Calculated properties

HSE gives ordered BaHf0.5Zr0.5N2 [I-4, no. 82] (remark: doubtful: it includes the strain energy of another functional's geometry) an E_mix (ref. BaZrN2 and BaHfN2, both I-42d) of 0.528 meV per atom.